At the r2SCAN+U shifted to the HSE06 gap level, FeCrV₂O₈ (space group C2/m) shows an index of refraction at 589 nm for light polarized 31° from the c-axis of 2.29, a principal refractive index at 589 nm (5° from b) of 2.36 and a refractive index at 589 nm for light polarized at 49° to a of 2.40. At the r2SCAN+rVV10 shifted to the HSE06 gap level, K₂CuMgBr₅ (space group Cmc2₁) shows an a-axis refractive index at 589 nm of 1.83, a refractive index n_b at 589 nm of 1.80 and a RI at 589 nm (along c) of 1.81. According to r2SCAN shifted to the HSE06 gap, Li₂AgSbS₄ (space group I4̄) has a real part of the refractive index at 589 nm with the electric field perpendicular to c of 2.41 and a RI at 589 nm (along c) of 2.53. According to r2SCAN+U shifted to the HSE06 gap, Co2ThPaO8 (space group I-4m2) has a real part of the refractive index at 589 nm with the electric field perpendicular to c of 2.47 and a RI at 589 nm (along c) of 2.76. According to r2SCAN shifted to the HSE06 gap, CmP₅ (space group P2₁/m) has a RI at 589 nm (along c) of 3.66, an index of refraction for 589 nm light polarized perpendicular to the bc-plane of 3.96 and a refractive index n_b at 589 nm of 3.96. At the r2SCAN+U shifted to the HSE06 gap level, TaVO₄ (space group P2₁/c) shows a refractive index at 589 nm for light polarized at 7° to a of 2.28, a refractive index n_b at 589 nm of 2.28 and a refractive index (589 nm, nearly ⊥ ab plane) of 2.38. At the r2SCAN+U shifted to the HSE06 gap level, sidorenkite (sodium manganese carbonophosphate) shows a refractive index n_b at 589 nm of 1.55, a refractive index at 589 nm for light polarized almost perpendicular to the bc plane of 1.61 and an index of refraction at 589 nm for light polarized 8° from the c-axis of 1.62. Experimentally, it has a refractive index of 1.563 (sidorenkite, at 589 nm). According to r2SCAN+rVV10 shifted to the HSE06 gap, CsDySiS₄ (space group P2₁2₁2₁) has an a-axis refractive index at 589 nm of 2.25, a refractive index n_b at 589 nm of 2.21 and a RI at 589 nm (along c) of 2.18.